Computed values

Formula; Space group; Case; Theory; Remark; Result; observed
Ca2HfSe4; I4/mmm; -; WC; -; density of states N(E) averaged over approximately E_F ± 0.2 eV 0.071 states/eV per atom; -
BaZrPt; P4/nmm; -; mBEEF; -; density of states N(E) averaged over approximately E_F ± 0.2 eV 0.949 states/eV per atom; -
antiperovskite Sr3NSb; Pm-3m; -1% (001) biaxial strain; GAM; -; mean atomic volume 29.1 Å3/atom; -
Pb3SrO4; Cmmm; -; r²SCAN; -; formation energy from the elements -1.52 eV/atom; -
Cd2HgZnTe4; Pmm2; -; HSE06; -; "lattice parameter along the a axis 4.565 Å; lattice parameter b 9.127 Å; cell parameter along the c axis 6.463 Å; mass density 6.174 g/cm3; mean nearest-neighbour (NN) spacing 2.755 Å"; -
BeTe; F-43m; -; TM; -; calculated E_g (direct) 3.728 eV; smallest direct gap = 4.1 eV (zinc blende, 300 K, optical reflection)
NaAgPtBr6; P312; -; PBEsol; doubtful; "mean clamped-ion dielectric constant 5.263; orientationally averaged refractive index in the long-wavelength limit 2.294"; -
Ba2SrSnO; P4/mmm; -; MS0; -; mean atomic volume 31.1 Å3/atom; -
GaAs; -; -; r²SCANh; -; calculated electronic band gap 1.45 eV; band gap = 1.42 eV (sphalerite, 298 K)
half-Heusler TiCoAs; F-43m; at 16 GPa; SCAN; -; mean atomic volume 13.2 Å3/atom; -
Ba4Hf3PbO12; P4/mmm; -; MACE-MPA-0 (machine-learned potential); -; "Hill-averaged shear modulus G_H 82.70 GPa; isotropic Young's modulus in the Voigt–Reuss–Hill (VRH) scheme 206.9 GPa; Poisson's ratio from the Hill-averaged bulk and shear moduli 0.251; polycrystalline longitudinal sound velocity 5.550 km/s; speed of sound (shear waves, polycrystal) 3.201 km/s; θ_D^el 426.6 K"; -
NbRuPdCu; Pmmm; -; optB88-vdW; -; formation energy from the elements -0.19 eV/atom; -